Calculated properties

crystal & case & functional & remark & highest filled level relative to the polar Pca21 film's (aligned at the anions) [eV] & lowest empty level relative to the polar Pca21 film's (aligned at the anions) [eV] \\
\hline
Sr-doped tetragonal (P42/nmc) Hf₀.₅Zr₀.₅O₂ with Sr on 3.12% of cation sites and compensating vacancies on 1.56% of O sites & Zr₁₆Hf₁₅SrO₆₃ SQS supercell, one configuration, matched to the polar phase's (111) plane at +2% biaxial strain, own lowest-energy orientation & HSE06 on r2SCAN+rVV10 geometries & not checked against measurements; the tetragonal cell is distorted, and is tetragonal only on average & -0.04 & 0.49 \\